Simulation summary

FeZn (P4/mmm), transition: Curie
functional: r²SCAN fit to orders, Monte Carlo
Curie temperature from energy mapping: 1281 K